Calculated properties

| Compound | Case | Functional | Remark | Result |
|---|---|---|---|---|
| Si dangling-bond defect with one Si-O and two Si-Si back bonds near the interface between the HfO₂/SiO₂ gate dielectric and Si(001) (model 2) | 0.5 Å into the Si from interface 4, the lower (001) face of Si against SiO2, total charge 0, reaction: Si-H → H in one of that atom's back bonds | RPBE + transition-state theory with a kT/h prefactor | one path at one site in one model; the same calculation in HSE06 missed its lab check | common logarithm of the forward rate coefficient in s⁻¹, with zero-point correction, at 125 °C -9.3; common logarithm of the forward rate coefficient in s⁻¹, with zero-point correction, at 400 °C 0.0 |
| •Ga≡As3 defect near the Al₂O₃/In₀.₅Ga₀.₅As(110) interface | 1.2 Å into the In0.5Ga0.5As from interface 1, the upper (110) face of In0.5Ga0.5As against Al2O3, total charge 0, reaction: Ga-H + H′2 → Ga-H′ + HH′ | r2SCAN + transition-state theory with a kT/h prefactor | one path at one site in one model; not checked against measurements | common logarithm of the forward rate coefficient in s⁻¹, with zero-point correction, at 125 °C 3.7; common logarithm of the forward rate coefficient in s⁻¹, with zero-point correction, at 400 °C 7.7; log10 of the ZPE-corrected reverse rate constant in s⁻¹ at 125 °C -2.7; log10 of the ZPE-corrected reverse rate constant in s⁻¹ at 400 °C 3.9 |